DFT results

| formula | space group | method | result |
|---|---|---|---|
| InN2Y3 | P63/mmc | r2SCAN | resistivity times mean free path along worst axis 187 ×10⁻¹⁶ Ω m² |
| CsHgZnF6 | Imma | r2SCAN | resistivity times mean free path along worst axis 61.9 ×10⁻¹⁶ Ω m²; spin polarisation of current -92 % |